crystal, symmetry, system, theory, remark, result
intermetallic TaIr3Al2, P4/mmm, "neutral Ta vacancy, 24-atom cell, from the pure elements", HSE, doubtful: it includes the strain energy of another functional's geometry, formation energy 4.18 eV
BaAg2SiSe2Te2, Fmm2, -, rMS-RPBEl, -, hole mass (harmonic mean over directions) 0.402 m_e
β-cristobalite-type GeO2(110) surface, I-42d, 9.0 Å film, DFT-LDA, -, ionization energy 8.37 eV
rubidium potassium bromide RbK2Br3, P1, -, r²SCAN, -, formation energy -2.05 eV/atom
intermetallic MnNiZn6, P4/mmm, "neutral Mn vacancy, 32-atom cell", GGA-PBEsol, -, density of states within about 0.4 eV of the Fermi level 0.392 states/eV per atom; spin polarisation near the Fermi level -12.91 %; net spin moment of the cell 8.339 μB; largest spin moment on one atom 2.939 μB
strontium palladium arsenide SrPdAs, P63/mmc, -, MACE-MPA-0 (machine-learned potential), -, volume 23.9 Å³/atom
calcium lead tin sulfide CaPb2SnS4, P2/m, -, r²SCAN, -, density 5.737 g/cm³; mean distance to the nearest neighbour 2.907 Å; lattice constant a 7.204 Å; lattice constant b 4.146 Å; lattice constant c 7.204 Å; β of the conventional cell 109.3 °
Ba4As2ClI, P2/m, "neutral Cl vacancy, 32-atom cell", HLE16, doubtful, computed widest gap near the Fermi level 1.110 eV
MAX-phase Ti2GaC, -, "F on the C site, 1 in 8", PET-MAD-S 1.6 (machine-learned potential), -, substitution energy -1.25 eV
intermetallic Nb6WPt(100) surface, I4/mmm, 11.4 Å film, r²SCAN, -, computed band gap 0.00 eV
intermetallic Au3Ag2(110) surface, P4/m, 13.5 Å film, HSE, -, computed band gap 0.00 eV
TiPd4Au3, C2/m, -, r²SCAN, -, lattice constant a 5.709 Å; lattice constant b 5.710 Å; lattice constant c 8.281 Å
thortveitite (Sc2Si2O7), C2/m, "Ta substituting for Sc, 1 in 6", HSE, doubtful: it includes the strain energy of another functional's geometry, substitution energy 5.51 eV
Cs2KIrF6, Fm-3m, "(110) surface, 9.6 Å film", optPBE-vdW, -, computed band gap 1.35 eV
BaP2O4H4, Ccce, "neutral native H interstitial, 44-atom cell, from the pure elements", rVV10, -, formation energy 2.60 eV
manganese zinc fluoride Mn3ZnF8, C222, "neutral F vacancy (site 3 of 3), 36-atom cell", CAM-B3LYP, not the ground state, computed widest gap near the Fermi level 4.795 eV; computed gap between filled and empty levels 4.795 eV; net spin moment of the cell 44 μB; largest spin moment on one atom 4.482 μB
barium platinum zinc silicide Ba2Pt3ZnSi4, P-4m2, "neutral interstitial B, 30-atom cell", r2SCAN+D3(BJ)-ATM, -, density of states within about 0.4 eV of the Fermi level 0.406 states/eV per atom
purple plague (AuAl2), Fm-3m, "(311) surface, 12.7 Å film", GGA-PBEsol, -, density of states within about 0.2 eV of the Fermi level 0.445 states/eV per atom
PtPd3Se8, C2/m, "neutral Pd vacancy (site 2 of 2), 36-atom cell", r²SCAN, -, density of states within about 0.4 eV of the Fermi level 0.328 states/eV per atom
intermetallic V5Mo3, P4/mmm, -, MACE-MPA-0 (machine-learned potential), -, shear modulus (Hill average) 52.29 GPa; Young's modulus (Hill average) 146.2 GPa; elastic constant C11 390.6 GPa; elastic constant C12 148.7 GPa; elastic constant C13 164.3 GPa; elastic constant C33 404.6 GPa
zinc oxide ZnO, -, "Ta on the Zn site, 1 in 18", LAK, doubtful: it includes the strain energy of another functional's geometry, substitution energy 1.82 eV
vanadium cadmium bromide V2CdBr6, C2/m, "2D sheet, 2 layers", r2SCAN+D3(BJ)-ATM, not the ground state, cleavage energy 0.18 J/m2
WCr3Al2C2, P3m1, -, r²SCAN, -, density of states within about 0.2 eV of the Fermi level 0.702 states/eV per atom; shear modulus (Hill average) 143.9 GPa; Young's modulus (Hill average) 351.7 GPa; elastic constant C11 401.1 GPa; elastic constant C12 101.7 GPa; elastic constant C13 126.9 GPa
tantalum tungsten carbide Ta4WC5, C2/m, "(100) surface plane, 18.0 Å film", MACE-MPA-0 (machine-learned potential), -, surface energy 2.85 J/m2
lead zinc telluride PbZnTe2, P3m1, "2D sheet, 1 layer", evGW0@r2SCAN, -, computed smallest direct gap 2.893 eV
Ca3CuN2O, P4/mmm, "(110) surface, 12.3 Å film", r2SCAN+rVV10, -, density of states within about 0.2 eV of the Fermi level 0.591 states/eV per atom
hafnium zirconium nitride Hf6ZrN7, C2/m, "O on the N site (site 3 of 4), 1 in 21", GGA-PBEsol, -, density of states within about 0.4 eV of the Fermi level 0.308 states/eV per atom
sodium chromium selenide NaCr5Se8, C2/m, "neutral Se vacancy (site 4 of 4), 28-atom cell", DFT-LDA, -, net spin moment of the cell 32 μB; largest spin moment on one atom 3.870 μB
lanthanum nickel germanide LaNiGe, P4/nmm, "(100) surface plane, 10.5 Å film", r²SCAN, -, work function 2.76 eV
HgZn4S3Te2, Cm, -, GGA-PBEsol, -, lowest optical phonon at the zone centre (negative if imaginary) 29.86 cm⁻¹
intermetallic PdAuCu3, C2/c, -, GGA-PBEsol, -, density of states within about 0.2 eV of the Fermi level 0.308 states/eV per atom
titanium tantalum germanide TiTaGe, P31m, -, r2SCAN+SOC, -, density of states within about 0.4 eV of the Fermi level 0.730 states/eV per atom